Calculated properties

Within GGA-PBEsol, cubic MnRhCd2 (Fm-3m, no. 225) is found to have a magnetic moment per atom of 0.93 μ_B/atom.

Within GGA-PBE, tetragonal Ta3VS10 (P4mm, no. 99) is found to have a magnetic moment per atom of 0.07 μ_B/atom.

tetragonal Nb5Ni4Si4 (I4/m, no. 87) was studied in GGA-PBE, where its magnetic moment per atom equals 0.00 μ_B/atom.

As measured, Fe (bct, I4/mmm) has a saturation moment per atom of 2.2 μB (40 K, 0.8 nm film on MgO(001), Au capped, polarised neutron reflection). Fe (I4/mmm) (+1.6% uniaxial strain along [100]) was studied in r²SCAN, where its magnetic moment per atom equals 0.00 μ_B/atom.

Within GGA-PBE, tetragonal Pb2TiTaO6 (P4/mmm, no. 123) (-0.8% uniaxial strain along [110]) (remark: doubtful) is found to have a magnetic moment per atom of 0.06 μ_B/atom.

orthorhombic TiVO4 (Cmmm, no. 65) (+1.6% biaxial strain in the (100) plane, other dimensions held) was studied in GGA-PBE, where its magnetic moment per atom equals 0.17 μ_B/atom.

trigonal CoZnO2 (P3m1, no. 156) (+1.5% biaxial strain in the (0001) plane) was studied in GGA-PBE (remark: not the ground state), where its magnetic moment per atom equals 0.75 μ_B/atom.

Within PBE+U, monoclinic CuNi3O2F6 (P2_1/c, no. 14) is found to have a magnetic moment per atom of 0.54 μ_B/atom.